compound  symmetry  system  method  remark  result
Si(111):H with one H per top Si  -  etch step (*Si)SiH3 + HCl(g) → *SiH + SiH3Cl(g) (HCl breaking the last Si-Si back bond), 1.15 nm² cell  transition-state theory on HSE06-D3(BJ)//r2SCAN+rVV10  r2SCAN+rVV10 missed its lab check on barriers  log10 of the rate of crossing the barrier in s⁻¹ (from the gas at 1 Torr, per free site, 25 °C) -18.7; log10 of the rate of crossing the barrier in s⁻¹ (from the gas at 1 Torr, per free site, 250 °C) -9.7; log10 of the rate of crossing the barrier in s⁻¹ (from the gas at 1 Torr, per free site, 600 °C) -4.8; log10 of the rate constant of crossing the barrier in s⁻¹ (from the adsorbed state, 25 °C) -12.3; log10 of the rate constant of crossing the barrier in s⁻¹ (from the adsorbed state, 250 °C) -2.4
polar orthorhombic (Pca21) ZrO2 with In on 12.5% of the cation sites and compensating vacancies on 3.12% of the O sites  -  stress-free, one quasi-random Zr28In4O62 cell, uniform polarization reversal with the polar and spacer layers swapping roles  r2SCAN+rVV10  this method missed its lab check; real films switch at far lower fields  intrinsic coercive field from the path's steepest slope (forward) 6.6 MV/cm; intrinsic coercive field from the path's steepest slope (backward) 6.8 MV/cm
amorphous In-Ga-Zn oxide (In:Ga:Zn = 2:1:1)  -  Ga atom (with a share of the trapped electrons; neighbours O at 1.89, 1.93, 2.01 and 2.31 Å; nearest metal Zn at 2.73 Å; 1.78 Å from the defect) at an O vacancy (charge 0; the missing O was bonded to 1 In, 1 Ga and 2 Zn; nearest metals In at 1.5 Å, Ga at 1.8 Å, Zn at 1.8 Å, Zn at 2.8 Å and Ga at 3.7 Å)  LAK on r2SCAN geometries  such values missed their lab check; a learned potential made the glass  quadrupole coupling C_Q of ⁷¹Ga 19.3 MHz; field-gradient asymmetry η 0.66
a-InGaO (In:Ga = 1:1)  -  O atom (bonded to 3 In and 1 Ga; to 2 In and 2 Ga without the defect; 2.51 Å from the defect) at interstitial H (charge -1; as H on metal; nearest metals Ga at 1.7 Å, Ga at 2.2 Å, In at 2.3 Å, In at 2.9 Å and Ga at 3.1 Å)  LAK on r2SCAN geometries  such values missed their lab check; a learned potential made the glass; usually not the lowest form at this charge; includes a lasting rearrangement of the glass  quadrupole coupling C_Q of ¹⁷O 2.38 MHz
the gas-phase ion-pair formation e⁻ + InMe(NH2)2 → In(NH2)2⁺ + CH3⁻ + e⁻  -  -  PBE0-D3(BJ)//ωB97X-D3(BJ)  not checked against measurements  thermochemical threshold energy at 0 K 9.35 eV
4H-SiC  P63mc  Pd-on-Si substitution (Pd_Si), 4H polytype, hexagonal (h) Si site, charge -1, 3 unpaired electrons, no free-carrier scattering, averaged over directions  r2SCAN + T-matrix and Boltzmann transport  this method missed its lab check on dopants that give free carriers; the defect's scattering is probably a little low; leaves out scattering by the defect's spin or reorientation; rough, as it's largely extrapolated to long waves  lattice thermal conductivity at 300 K (1e21 defects/cm³) 56.1 W/(m K)
alpha-quartz SiO2  P3221  interstitial Si, net spin 0 μB at charge +4 and 1 μB at charge +3, in a metastable form at charge +4  DFT-r2SCAN  one charge is never the lowest (negative U); an unsure charge correction; this method missed its lab check  transition level above valence band (+4/+3) 0.47 eV; transition level below conduction band (+4/+3) 6.14 eV
a-InGaZnO4  -  O atom (neighbours Ga at 2.05 Å (which has 6 O), Zn at 2.05 Å (5 O), Ga at 2.09 Å (4 O), In at 2.15 Å (5 O); 2.85 Å from the defect) at an O vacancy (charge 0; the missing O was bonded to 2 Ga and 1 Zn; nearest metals Ga at 1.6 Å, Zn at 1.6 Å, Ga at 1.7 Å, Zn at 3.1 Å and In at 3.3 Å), 1 eV broadening, energy scale calibrated to ZnO's measured peak  r2SCAN with half a core hole  such values missed their lab check; a learned potential made the glass  onset of the O K-edge absorption (where the cross-section reaches 0.25 Mb) 531.19 eV; centroid of the O K-edge absorption (over 528 to 548 eV) 538.72 eV; peak energy of the O K-edge absorption (1st of 4 peaks) 534.9 eV; peak energy of the O K-edge absorption (2nd of 4 peaks) 539.0 eV; peak energy of the O K-edge absorption (3rd of 4 peaks) 541.0 eV; peak energy of the O K-edge absorption (4th of 4 peaks) 544.9 eV
symmetric Σ9 [1-10] tilt grain boundary with (114) boundary plane in fcc Al  -  -  RPBE  the same calculation in r2SCAN missed its lab check  grain boundary energy 0.389 J/m²
wurtzite AlN  P63mc  Ga on Al's site next to interstitial H, charge -1, atom: Ga with 4 N at 1.94 to 1.96 Å, part of the defect  r2SCAN ΔSCF  such values missed their lab check, which had only other elements  core-level Ga 2p binding-energy shift (relative to Ga on Al's site at charge 0) -0.44 eV; initial-state part of the Ga 2p shift (relative to Ga on Al's site at charge 0) -0.42 eV; final-state (screening) part of the Ga 2p shift (relative to Ga on Al's site at charge 0) -0.02 eV
gaseous MoCl(PMe3)2⁺  -  quintet, cation of: chlorobis(trimethylphosphine)molybdenum  ωB97X-D3(BJ)  -  lowest Hirshfeld spin population on one trimethylphosphine ligand 0.18; highest Hirshfeld spin population on one trimethylphosphine ligand 0.19
beta-Si3N4  -  Au-on-Si substitution (Au_Si), in its lowest form at each charge  DFT-HSE06  the spin is unsure; not checked against measurements  lowest principal value of the elastic dipole (positive if it expands the crystal) (charge -1, Fermi level at the valence band top) 6.8 eV; middle principal value of the elastic dipole (positive if it expands the crystal) (charge -1, Fermi level at the valence band top) 18.5 eV; highest principal value of the elastic dipole (positive if it expands the crystal) (charge -1, Fermi level at the valence band top) 25.8 eV